Calculated properties

Calculations on CoPt2Cu2Al (space group Fmm2) (at 12 GPa) with GGA-PBEsol yield a net magnetic moment μ of 0.2 μB per atom.
Calculations on TiVO4 (space group I-4m2, #119) with DFT-LDA yield a net magnetic moment μ of 0.2 μB per atom.
With TM, we obtain for TaNbMn2Ni4 (space group P4/mmm, #123) a net magnetic moment μ of 0.6 μB per atom.
Calculations on In3Y4Fe2 (space group P2/m, #10) with GGA-PBEsol yield a net magnetic moment μ of 0.3 μB per atom.
Calculations on Ti2Ta2CoAl7 (space group Imm2, #44) with r²SCAN yield a net magnetic moment μ of 0.1 μB per atom.
With r²SCAN, we obtain for Rb2AgCrI6 (space group P-3m1, #164) (ferromagnetic configuration) a net magnetic moment μ of 0.3 μB per atom.
Calculations on MnCoBi3 (space group Cmmm, #65) with r²SCAN+rVV10 yield a net magnetic moment μ of 0.9 μB per atom.
Calculations on Mg2NiO3 (space group Immm, #71) with TM yield a net magnetic moment μ of 0.0 μB per atom.
With rVV10, we obtain for MgNi5 (space group Cmmm, #65) a net magnetic moment μ of 0.3 μB per atom.
Calculations on Mn2N (space group Pnnm) with MS0 yield a net magnetic moment μ of 1.6 μB per atom.
Calculations on Mn2SeTe (space group P3m1, #156) with r²SCAN (remark: not the ground state) yield a net magnetic moment μ of 2.5 μB per atom.
Calculations on FeMnPtAu5 (space group Pmm2, #25) with MS-PBEl yield a net magnetic moment μ of 0.9 μB per atom.
Calculations on Ru4IrCo (space group P3m1) (-0.8% uniaxial strain along [11-20]) with r²SCAN yield a net magnetic moment μ of 0.3 μB per atom.
Calculations on iron digermanide (space group I4/mcm, #140) (+3% shear, axes [110] and [001]) with r²SCAN yield a net magnetic moment μ of 0.6 μB per atom.
Calculations on Ca2Co2CuO5 (space group Amm2) (+2% biaxial strain in the (001) plane) with r²SCAN (remark: doubtful: the run may have ended in a false, metastable or unconverged electronic or spin state) yield a net magnetic moment μ of 0.5 μB per atom.
With r²SCAN, we obtain for Fe8Co3Pt2Ni3 (space group Amm2) (+1.6% biaxial strain in the (100) plane, other dimensions held) a net magnetic moment μ of 1.9 μB per atom.
With DFT-LDA, we obtain for Hf4Mn (space group Ibam, #72) (remark: doubtful: the smearing may have much effect on the result) a net magnetic moment μ of 0.0 μB per atom.
Calculations on HFeOSe (space group Pm, #6) (ε_biax = -2% in the (010) plane) with r²SCAN yield a net magnetic moment μ of 0.1 μB per atom.
Calculations on chromium selenide bromide (space group C2/m, #12) (ferromagnetic alignment) with GAM yield a net magnetic moment μ of 1.0 μB per atom.
With DFT-LDA, we obtain for Sn2MnSe3S3 (space group Cm) (+1% biaxial strain in the (001) plane) a net magnetic moment μ of 0.3 μB per atom.
Calculations on CCoTS (space group Fmm2, #42) with WC yield a net magnetic moment μ of 0.0 μB per atom.
With r²SCAN, we obtain for Hf3Co4Ga (space group P4/mmm, #123) a net magnetic moment μ of 0.4 μB per atom.
With GGA-PBEsol, we obtain for Mn2RuPd6 (space group Fmmm, #69) (remark: doubtful) a net magnetic moment μ of 0.7 μB per atom.
Calculations on CrNi2Ga (space group Pm-3m, #221) with GGA-PBEsol (remark: not the ground state) yield a net magnetic moment μ of 0.7 μB per atom.
Calculations on ZnMn2TiO6 (space group R3, #146) with r²SCAN+rVV10 yield a net magnetic moment μ of 0.2 μB per atom.
With BEEF-vdW, we obtain for Co3Au3In2 (space group Pm, #6) a net magnetic moment μ of 0.0 μB per atom.
Calculations on Ti2MnAu9 (space group P4/mmm, #123) with GGA-PBEsol (remark: doubtful) yield a net magnetic moment μ of 0.6 μB per atom.
With HISS, we obtain for C4H14F2CoN2O6 (space group P21/c) a net magnetic moment μ of 0.1 μB per atom.
With r²SCAN, we obtain for cobalt metastannate (space group R-3, #148) ([0001] axis strained uniaxially by -3%) a net magnetic moment μ of 0.6 μB per atom.
Calculations on Cu3Au-type PtNi3 (ferromagnetic configuration) with BLYP+SOC yield a net magnetic moment μ of 0.5 μB per atom. Measurements on PtNi3 (Cu3Au type (L1_2), ordered, Pm-3m) find a saturation moment per atom of 0.38 μB (annealed, ordered; extrapolated to 0 K).
Calculations on ZrNbMn2 (space group P4/mmm) with GGA-PBEsol yield a net magnetic moment μ of 0.1 μB per atom.
Calculations on RbFeI3 (space group P63/mmc, #194) (ferromagnetic alignment) with MS1 yield a net magnetic moment μ of 0.8 μB per atom.